DFT results

Compound  System  Functional  Aluminum-27 nuclear quadrupole coupling eQV_zz/h [MHz]  Spin-up minus spin-down electron count in the atom's Voronoi cell [electrons]
α-Al<sub>2</sub>O<sub>3</sub>  Ag atom occupying an Al lattice site, charge +1, spin 1/2, about C1 symmetry, nucleus: Al with 6 O at 1.82 to 1.99 Å, 2.85 Å from the atom with the most spin  PBEsol on HSE06 geometries  -2.16  -0.002
wurtzite AlN  Ti atom occupying an Al lattice site complexed with a Li atom occupying an Al lattice site, charge -2, spin 1/2, about Cs symmetry, nucleus: Al with 4 N at 1.86 to 1.92 Å, 3.26 Å from the atom with the most spin, mean of 2 alike  DD-PBE0 on HSE06 geometries  -3.87  0.005